{"compound": "BaMgPd2", "space_group": "R-3m, No. 166", "method": "DFT-r2SCAN", "plasma frequency [eV]": 4.20, "rms Fermi velocity [×10⁵ m/s]": 6.66, "resistivity times mean free path [×10⁻¹⁶ Ω m²]": 19.4, "lowest plasma frequency [eV]": 2.98, "highest plasma frequency [eV]": 4.70, "resistivity times mean free path along best axis [×10⁻¹⁶ Ω m²]": 16.0}
{"compound": "ZnAm6Si2S14", "space_group": "P3, No. 143", "method": "DFT-r2SCAN", "plasma frequency [eV]": 0.39, "rms Fermi velocity [×10⁵ m/s]": 0.60, "resistivity times mean free path [×10⁻¹⁶ Ω m²]": 239, "lowest plasma frequency [eV]": 0.20, "highest plasma frequency [eV]": 0.61, "resistivity times mean free path along best axis [×10⁻¹⁶ Ω m²]": 112}
{"compound": "CrSiSe2F", "space_group": "P4/mmm, No. 123", "method": "DFT-r2SCAN", "plasma frequency [eV]": 3.98, "rms Fermi velocity [×10⁵ m/s]": 4.68, "resistivity times mean free path [×10⁻¹⁶ Ω m²]": 17.1, "lowest plasma frequency [eV]": 2.67, "highest plasma frequency [eV]": 4.49, "resistivity times mean free path along best axis [×10⁻¹⁶ Ω m²]": 14.3}
{"compound": "La2PdPt4Sb3", "space_group": "P-4m2", "method": "DFT-r2SCAN", "plasma frequency [eV]": 3.49, "rms Fermi velocity [×10⁵ m/s]": 4.82, "resistivity times mean free path [×10⁻¹⁶ Ω m²]": 20.1, "lowest plasma frequency [eV]": 1.90, "highest plasma frequency [eV]": 4.05, "resistivity times mean free path along best axis [×10⁻¹⁶ Ω m²]": 14.9}
{"compound": "Cs2PaPuS4", "space_group": "P2/m, No. 10", "method": "r2SCAN+rVV10", "plasma frequency [eV]": 1.05, "rms Fermi velocity [×10⁵ m/s]": 1.62, "resistivity times mean free path [×10⁻¹⁶ Ω m²]": 76.6, "lowest plasma frequency [eV]": 0.68, "highest plasma frequency [eV]": 1.43, "resistivity times mean free path along best axis [×10⁻¹⁶ Ω m²]": 38.1}
{"compound": "Ca2Zn3In", "space_group": "Cm", "method": "DFT-r2SCAN", "plasma frequency [eV]": 4.23, "rms Fermi velocity [×10⁵ m/s]": 6.12, "resistivity times mean free path [×10⁻¹⁶ Ω m²]": 18.4, "lowest plasma frequency [eV]": 3.35, "highest plasma frequency [eV]": 4.79, "resistivity times mean free path along best axis [×10⁻¹⁶ Ω m²]": 14.6}
{"compound": "CaNbNi10", "space_group": "Pmmm, No. 47", "method": "DFT-r2SCAN", "plasma frequency [eV]": 3.41, "rms Fermi velocity [×10⁵ m/s]": 2.69, "resistivity times mean free path [×10⁻¹⁶ Ω m²]": 12.8, "lowest plasma frequency [eV]": 2.74, "highest plasma frequency [eV]": 3.99, "resistivity times mean free path along best axis [×10⁻¹⁶ Ω m²]": 9.40}
{"compound": "LaCo4Cu", "space_group": "P-6m2, No. 187", "method": "DFT-r2SCAN", "plasma frequency [eV]": 3.97, "rms Fermi velocity [×10⁵ m/s]": 3.50, "resistivity times mean free path [×10⁻¹⁶ Ω m²]": 13.5, "lowest plasma frequency [eV]": 3.44, "highest plasma frequency [eV]": 4.87, "resistivity times mean free path along best axis [×10⁻¹⁶ Ω m²]": 9.98}
{"compound": "Pd9Al2Bi", "space_group": "P4/mmm", "method": "DFT-r2SCAN", "plasma frequency [eV]": 3.32, "rms Fermi velocity [×10⁵ m/s]": 3.18, "resistivity times mean free path [×10⁻¹⁶ Ω m²]": 17.1, "lowest plasma frequency [eV]": 3.20, "highest plasma frequency [eV]": 3.38, "resistivity times mean free path along best axis [×10⁻¹⁶ Ω m²]": 16.2}
{"compound": "Eu2Mo2O7", "space_group": "R-3m, No. 166", "method": "r2SCAN+U", "plasma frequency [eV]": 0.31, "rms Fermi velocity [×10⁵ m/s]": 0.24, "resistivity times mean free path [×10⁻¹⁶ Ω m²]": 134, "lowest plasma frequency [eV]": 0.30, "highest plasma frequency [eV]": 0.32, "resistivity times mean free path along best axis [×10⁻¹⁶ Ω m²]": 129}
{"compound": "La2MnGe4", "space_group": "Amm2, No. 38", "method": "DFT-r2SCAN", "plasma frequency [eV]": 2.75, "rms Fermi velocity [×10⁵ m/s]": 4.27, "resistivity times mean free path [×10⁻¹⁶ Ω m²]": 29.9, "lowest plasma frequency [eV]": 1.65, "highest plasma frequency [eV]": 3.26, "resistivity times mean free path along best axis [×10⁻¹⁶ Ω m²]": 21.5}
{"compound": "Tm2AlSi2", "space_group": "Immm, No. 71", "method": "DFT-r2SCAN", "plasma frequency [eV]": 4.28, "rms Fermi velocity [×10⁵ m/s]": 5.38, "resistivity times mean free path [×10⁻¹⁶ Ω m²]": 16.2, "lowest plasma frequency [eV]": 3.28, "highest plasma frequency [eV]": 5.43, "resistivity times mean free path along best axis [×10⁻¹⁶ Ω m²]": 10.5}
{"compound": "Ba3Au3As2", "space_group": "Cmcm, No. 63", "method": "r2SCAN+rVV10", "plasma frequency [eV]": 1.39, "rms Fermi velocity [×10⁵ m/s]": 2.86, "resistivity times mean free path [×10⁻¹⁶ Ω m²]": 80.9, "lowest plasma frequency [eV]": 0.55, "highest plasma frequency [eV]": 2.27, "resistivity times mean free path along best axis [×10⁻¹⁶ Ω m²]": 32.5}
{"compound": "Sr2Pt3AuAs4", "space_group": "P-4m2, No. 115", "method": "DFT-r2SCAN", "plasma frequency [eV]": 3.91, "rms Fermi velocity [×10⁵ m/s]": 6.70, "resistivity times mean free path [×10⁻¹⁶ Ω m²]": 22.6, "lowest plasma frequency [eV]": 2.60, "highest plasma frequency [eV]": 4.42, "resistivity times mean free path along best axis [×10⁻¹⁶ Ω m²]": 18.1}
{"compound": "Zr5GaBi3", "space_group": "P63/mcm", "method": "DFT-r2SCAN", "plasma frequency [eV]": 2.16, "rms Fermi velocity [×10⁵ m/s]": 3.25, "resistivity times mean free path [×10⁻¹⁶ Ω m²]": 38.3, "lowest plasma frequency [eV]": 2.03, "highest plasma frequency [eV]": 2.40, "resistivity times mean free path along best axis [×10⁻¹⁶ Ω m²]": 33.7}
{"compound": "YCr2Si2", "space_group": "I4/mmm", "method": "DFT-r2SCAN", "plasma frequency [eV]": 3.10, "rms Fermi velocity [×10⁵ m/s]": 3.67, "resistivity times mean free path [×10⁻¹⁶ Ω m²]": 20.7, "lowest plasma frequency [eV]": 2.64, "highest plasma frequency [eV]": 3.30, "resistivity times mean free path along best axis [×10⁻¹⁶ Ω m²]": 18.9}
{"compound": "ScCu8Ga3", "space_group": "P3m1", "method": "DFT-r2SCAN", "plasma frequency [eV]": 3.89, "rms Fermi velocity [×10⁵ m/s]": 5.85, "resistivity times mean free path [×10⁻¹⁶ Ω m²]": 20.7, "lowest plasma frequency [eV]": 3.71, "highest plasma frequency [eV]": 4.22, "resistivity times mean free path along best axis [×10⁻¹⁶ Ω m²]": 18.2}
{"compound": "SrLaAg3", "space_group": "Cmcm, No. 63", "method": "DFT-r2SCAN", "plasma frequency [eV]": 2.84, "rms Fermi velocity [×10⁵ m/s]": 3.97, "resistivity times mean free path [×10⁻¹⁶ Ω m²]": 27.4, "lowest plasma frequency [eV]": 2.22, "highest plasma frequency [eV]": 3.47, "resistivity times mean free path along best axis [×10⁻¹⁶ Ω m²]": 19.7}
{"compound": "Ti2FePt2CuAl2", "space_group": "P-4m2, No. 115", "method": "DFT-r2SCAN", "plasma frequency [eV]": 3.02, "rms Fermi velocity [×10⁵ m/s]": 3.22, "resistivity times mean free path [×10⁻¹⁶ Ω m²]": 18.5, "lowest plasma frequency [eV]": 3.02, "highest plasma frequency [eV]": 3.03, "resistivity times mean free path along best axis [×10⁻¹⁶ Ω m²]": 18.4}
{"compound": "ScMgPd4Ga2", "space_group": "P4/mmm, No. 123", "method": "DFT-r2SCAN", "plasma frequency [eV]": 6.17, "rms Fermi velocity [×10⁵ m/s]": 7.04, "resistivity times mean free path [×10⁻¹⁶ Ω m²]": 9.39, "lowest plasma frequency [eV]": 5.39, "highest plasma frequency [eV]": 6.52, "resistivity times mean free path along best axis [×10⁻¹⁶ Ω m²]": 8.80}
{"compound": "MgAu4Al3", "space_group": "I4/mmm, No. 139", "method": "DFT-r2SCAN", "plasma frequency [eV]": 7.85, "rms Fermi velocity [×10⁵ m/s]": 12.4, "resistivity times mean free path [×10⁻¹⁶ Ω m²]": 10.3, "lowest plasma frequency [eV]": 7.42, "highest plasma frequency [eV]": 8.06, "resistivity times mean free path along best axis [×10⁻¹⁶ Ω m²]": 9.75}
{"compound": "Pd2PtZn5", "space_group": "I4/mmm, No. 139", "method": "DFT-r2SCAN", "plasma frequency [eV]": 6.13, "rms Fermi velocity [×10⁵ m/s]": 8.66, "resistivity times mean free path [×10⁻¹⁶ Ω m²]": 12.0, "lowest plasma frequency [eV]": 5.76, "highest plasma frequency [eV]": 6.31, "resistivity times mean free path along best axis [×10⁻¹⁶ Ω m²]": 11.3}
{"compound": "ZrTi2Co", "space_group": "Pnma, No. 62", "method": "DFT-r2SCAN", "plasma frequency [eV]": 1.99, "rms Fermi velocity [×10⁵ m/s]": 1.62, "resistivity times mean free path [×10⁻¹⁶ Ω m²]": 22.7, "lowest plasma frequency [eV]": 1.56, "highest plasma frequency [eV]": 2.45, "resistivity times mean free path along best axis [×10⁻¹⁶ Ω m²]": 16.4}
{"compound": "Mg6IrPd2", "space_group": "P-3m1, No. 164", "method": "DFT-r2SCAN", "plasma frequency [eV]": 5.26, "rms Fermi velocity [×10⁵ m/s]": 7.39, "resistivity times mean free path [×10⁻¹⁶ Ω m²]": 13.9, "lowest plasma frequency [eV]": 5.01, "highest plasma frequency [eV]": 5.38, "resistivity times mean free path along best axis [×10⁻¹⁶ Ω m²]": 13.5}
{"compound": "Sc2RhSn6", "space_group": "Cmmm, No. 65", "method": "DFT-r2SCAN", "plasma frequency [eV]": 4.54, "rms Fermi velocity [×10⁵ m/s]": 6.05, "resistivity times mean free path [×10⁻¹⁶ Ω m²]": 15.6, "lowest plasma frequency [eV]": 3.52, "highest plasma frequency [eV]": 5.34, "resistivity times mean free path along best axis [×10⁻¹⁶ Ω m²]": 11.8}
{"compound": "Zr2CBi", "space_group": "P63/mmc", "method": "DFT-r2SCAN", "plasma frequency [eV]": 5.42, "rms Fermi velocity [×10⁵ m/s]": 6.84, "resistivity times mean free path [×10⁻¹⁶ Ω m²]": 11.7, "lowest plasma frequency [eV]": 3.27, "highest plasma frequency [eV]": 6.22, "resistivity times mean free path along best axis [×10⁻¹⁶ Ω m²]": 8.80}
{"compound": "Y6S5", "space_group": "C2/m", "method": "DFT-r2SCAN", "plasma frequency [eV]": 2.77, "rms Fermi velocity [×10⁵ m/s]": 3.94, "resistivity times mean free path [×10⁻¹⁶ Ω m²]": 27.0, "lowest plasma frequency [eV]": 2.61, "highest plasma frequency [eV]": 2.98, "resistivity times mean free path along best axis [×10⁻¹⁶ Ω m²]": 24.3}
{"compound": "LaCu4Zn8", "space_group": "I4/mmm, No. 139", "method": "DFT-r2SCAN", "plasma frequency [eV]": 4.66, "rms Fermi velocity [×10⁵ m/s]": 5.20, "resistivity times mean free path [×10⁻¹⁶ Ω m²]": 13.0, "lowest plasma frequency [eV]": 4.48, "highest plasma frequency [eV]": 4.74, "resistivity times mean free path along best axis [×10⁻¹⁶ Ω m²]": 12.4}
{"compound": "Y8SnGe3Te4", "space_group": "R-3m", "method": "r2SCAN+rVV10", "plasma frequency [eV]": 1.32, "rms Fermi velocity [×10⁵ m/s]": 4.02, "resistivity times mean free path [×10⁻¹⁶ Ω m²]": 121, "lowest plasma frequency [eV]": 1.30, "highest plasma frequency [eV]": 1.35, "resistivity times mean free path along best axis [×10⁻¹⁶ Ω m²]": 117}
{"compound": "Na2CrIr2S6", "space_group": "C2/m, No. 12", "method": "DFT-r2SCAN", "plasma frequency [eV]": 1.34, "rms Fermi velocity [×10⁵ m/s]": 1.72, "resistivity times mean free path [×10⁻¹⁶ Ω m²]": 49.1, "lowest plasma frequency [eV]": 0.98, "highest plasma frequency [eV]": 1.63, "resistivity times mean free path along best axis [×10⁻¹⁶ Ω m²]": 36.3}
{"compound": "VRh2Pt", "space_group": "Ama2, No. 40", "method": "DFT-r2SCAN", "plasma frequency [eV]": 3.90, "rms Fermi velocity [×10⁵ m/s]": 3.18, "resistivity times mean free path [×10⁻¹⁶ Ω m²]": 11.6, "lowest plasma frequency [eV]": 3.80, "highest plasma frequency [eV]": 3.96, "resistivity times mean free path along best axis [×10⁻¹⁶ Ω m²]": 10.8}
{"compound": "LaZn2Al5", "space_group": "Immm, No. 71", "method": "DFT-r2SCAN", "plasma frequency [eV]": 5.45, "rms Fermi velocity [×10⁵ m/s]": 6.79, "resistivity times mean free path [×10⁻¹⁶ Ω m²]": 12.0, "lowest plasma frequency [eV]": 5.09, "highest plasma frequency [eV]": 5.76, "resistivity times mean free path along best axis [×10⁻¹⁶ Ω m²]": 10.5}